Crystal & Space group & Case & Theory & Remark & Hole mass (harmonic mean over directions) [m_e] \\
\hline
MgCdS2 & R-3m & -1.6% uniaxial strain along [11-20] & GLLB-SC & - & 0.833 \\
Hf1 O6 Si1 Zr1 & P3m1 & - & DFT (PBE) & doubtful & 1.373 \\
ordered Hg$_{0.5}$Mg$_{0.5}$Se$_{0.5}$Te$_{0.5}$ & R3m & - & DFT (PBEsol) & doubtful: the gap is so narrow that the bands may be inverted & 0.079 \\
ordered Sn$_{0.25}$Ge$_{0.5}$Si$_{0.25}$O$_2$ & P2/m & - & r2SCAN meta-GGA & - & 1.426 \\